First-principles data

| crystal | case | method | remark | min. ΔBE(Zn 2p) (17 Zn sites, vs. mean Zn BE of the defect-free film) [eV] | XPS binding-energy shift of Zn 2p from the zinc average in the defect-free film (highest value among 17 sites where the probed atom is Zn) [eV] | Zn 2p core-level shift (CLS) from the mean Zn 2p binding energy of the defect-free film, averaged over the 12 sites with 3 O and 1 H nearest neighbours [eV] | Zn 2p core-level shift (CLS) from the mean Zn 2p binding energy of the defect-free film, averaged over the 4 sites with 4 O and 1 H nearest neighbours [eV] |
|---|---|---|---|---|---|---|---|
| amorphous form of InGaZnO4 | nearest metal to an H on metal at an O vacancy holding one H (charge +1) | r2SCAN ΔSCF | not checked against measurements; a learned potential made the glass; without the cell's charged background, about 0.2 eV higher per unit of positive charge; some sites aren't minima in HSE06; some sites include a lasting rearrangement of the glass | -0.23 | 1.11 | 0.36 | 0.13 |